First-principles data

Crystal, Space group, System, Method, Result
orthorhombic LiVSiO4, "Cmcm, #63", -, r²SCAN, largest spin moment on one atom 1.850 μB
rhombohedral SnZnTe2, "R-3m, #166", under 3 GPa, PET-OMAD-S (machine-learned potential), volume 25.0 Å³ per atom